DFT results

formula	symmetry	functional	remark	highest zone-center phonon frequency [cm⁻¹]
HgCu4	I4/m	DFT (PBEsol)	without LO-TO splitting	203